Within r2SCAN, an O atom (bonded to 2 In, 1 Ga and 1 Zn; 2.87 Å from the defect) at interstitial H (charge -1; as H on metal; nearest metals Ga at 1.5 Å, Ga at 2.5 Å, Ga at 2.6 Å, Zn at 3.2 Å and Ga at 3.4 Å) in amorphous InGaZnO4 of low density (5.53 g/cm³) (remark: such values missed their lab check; a learned potential made the glass; usually not the lowest form at this charge; includes a lasting rearrangement of the glass) is found to have a ¹⁷O quadrupolar coupling constant C_Q of -2.14 MHz and a η (EFG) of 0.29.